DFT results

pristine Cu(111), surface Cu atom (bonded to 9 Cu, and to Ti of the adsorbate; 0.1 Å above the adsorbate-free surface's top heavy atom) beside intact adsorbed Ti(NMe2)4, surface coverage 0.67 nm⁻²; r²SCAN on r²SCAN+rVV10 geometries; ground-state q$_{Bader}$(Cu) -0.05 e; q$_{Bader}$(Cu) with the core hole (hole charge included) 0.44 e
alpha-quartz silica (#154), Cu-Mg pair ($\mathrm{Cu_{i}}$–$\mathrm{Mg_{Si}}$), charge -1, atom: Cu with 4 O at 1.98 to 2.53 Å, part of the defect; r²SCAN; Cu Bader charge q (ground state) 0.68 e